First-principles data

PBEsol predicts that tetragonal LiRhCo₂C (#123) has a calculated density of 7.355 g cm⁻³, a ⟨dNN⟩ of 2.028 Å, a length of lattice vector a of 3.697 Å, a unit-cell edge length c of 3.960 Å and a mean Li-site bond distance (CN = 12) of 2.677 Å.
r2SCAN predicts that CdAsP (C2) (remark: doubtful) has a mh* (harmonic average over directions) of 0.682 mₑ.
PBEsol gives tetragonal Sr₂HfNiO₆ (#123) (remark: doubtful: the average over energy may be far from the value at the Fermi level itself, and can even change the other way) an electronic density of states near the Fermi level (within about 0.2 eV) of 0.902 states/eV per atom.
GAM predicts that tetragonal Sc₅Al₃ (#140) has an electronic density of states near the Fermi level (within about 0.4 eV) of 1.070 states/eV per atom.
HSE06 gives HfPt4Se7Te3 (P3m1) an electronic density of states near the Fermi level (within about 0.4 eV) of 0.189 states/eV per atom.
r2SCAN-L predicts that orthorhombic KTl₃I₄ (#65) (remark: doubtful) has a mh* (harmonic average over directions) of 0.449 mₑ.
r2SCAN predicts that hexagonal Hf₃V₃GeSi₂ (#189) has a calculated density of 9.213 g cm⁻³, a ⟨dNN⟩ of 2.620 Å, a length of lattice vector a of 6.956 Å, a unit-cell edge length c of 3.515 Å and a mean V-site bond distance (CN = 12) of 2.875 Å.
PET-OMat-S (machine-learned potential) gives tetragonal CaFePdGe₂ (#119) (remark: not the ground state) a wavenumber of the lowest-lying optical phonon at the Brillouin zone centre (negative if imaginary) of 110.4 1/cm.
EAM (force field) gives monoclinic Ni₂Fe₂Co₂Pd (#8) (R3m order with 25% unlike pairs) an atomic volume of 12 A^3/atom.
HSE06 gives monoclinic K₂In₂S₃Te (#5) (+2% biaxial strain in the (010) plane, other dimensions held) a theoretical electronic band gap of 2.7 eV.
r2SCAN gives Y2AsSb (P4/mmm) a formation energy of -1.6 eV atom⁻¹.
PET-OMAD-S (machine-learned potential) predicts that tetragonal YAu₄Mg₂ (#139) has a Hill-averaged shear modulus GH of 31.64 GPa, a Young's modulus E in the Hill approximation of 85.74 GPa, a second-order elastic constant C11 of 159.9 GPa, a second-order elastic constant C12 of 91.98 GPa, a second-order elastic constant C13 of 56.56 GPa and a second-order elastic constant C33 of 160.1 GPa.
LDA predicts that cubic TiCu₃ (#221) (remark: doubtful) has an atomic volume of 12 A^3/atom.
PET-OMat-S (machine-learned potential) gives monoclinic Pd₂Co₈Ni (#12) a formation energy of 0.0 eV atom⁻¹.
SevenNet-l3i5 (machine-learned potential) predicts that tetragonal MoW₃Co₈ (#115) (remark: without LO-TO splitting) has a top zone-centre optical mode of 388 1/cm.
r2SCAN gives A15 V₃Pd (+1.5% uniaxial strain along [111]) an electronic density of states near the Fermi level (within about 0.2 eV) of 1.501 states/eV per atom, a strain energy of 1.742 meV/atom and a uniaxial stress (+ tensile, − compressive) of 2.763 GPa.
r2SCAN gives rhombohedral Pb₄GeS₂Se₃ (#166) (-1.5% biaxial strain in the (11-20) plane, other dimensions held) a theoretical minimum direct band gap of 0.415 eV.
HSE06 gives tetragonal Rb₃TcO₄ (#121) (-1% uniaxial strain along [100]) a theoretical electronic band gap of 2.3 eV.
LDA gives rhombohedral AgF₂H (#166) (+2% biaxial strain in the (0001) plane) (remark: doubtful) a mh* (harmonic average over directions) of 4.367 mₑ.
r2SCAN predicts that trigonal ScInN₂ (#156) (-1.2% uniaxial strain along [0001]) has an atomic volume of 15 A^3/atom.
MACE-MPA-0+D3(BJ) (machine-learned potential) gives SiNH6F (R3m) (at 1 GPa) an atomic volume of 10 A^3/atom.
vdW-DF-C09 gives Ba2SrHf3O9 (Cmmm) a theoretical minimum direct band gap of 3.767 eV.
WC gives GaAl4P4Bi (R3m) a theoretical electronic band gap of 0.0 eV.
BEEF-vdW predicts that orthorhombic Ti₂TaMoCo₁₂ (#42) has a magnetization M of 0.5 μB per atom.
PET-OMat-S (machine-learned potential) gives monoclinic Sc₂TiC₂ (#12) a bulk modulus of 118 GPa.
r2SCAN gives tetragonal V₅CuFe₄ (#123) (remark: doubtful: it relaxed to a cell whose proportions differ from the given one's by over 8%) a formation energy of 0.0 eV atom⁻¹.
TM gives cubic Y₃SiC (#221) an atomic volume of 22 A^3/atom.
HSE06 predicts that Ag6BiPO8 (R3) (remark: doubtful) has a theoretical electronic band gap of 0.4 eV.
PBEsol gives tetragonal VCr₇ (#139) a second-order elastic constant C33 of 520.1 GPa, a second-order elastic constant C44 of 97.53 GPa, a Poisson's ratio νH in the Hill approximation of 0.300, an aggregate compressional wave velocity VP of 7.611 km s⁻¹, a polycrystalline shear wave velocity of 4.071 km s⁻¹ and an elastic Debye temperature θD of 602.7 K.
PBEsol gives tetragonal Ir₃Co₄Pt (#99) a magnetization M of 0.7 μB per atom.
HSE06 predicts that orthorhombic Ti₄Ir₂Si₃Ge (#71) (remark: doubtful: it includes the strain energy of another functional's geometry) has a formation energy of -1.0 eV atom⁻¹.
WC gives Ta5C3Sb2 (R-3m) a theoretical electronic band gap of 0.0 eV.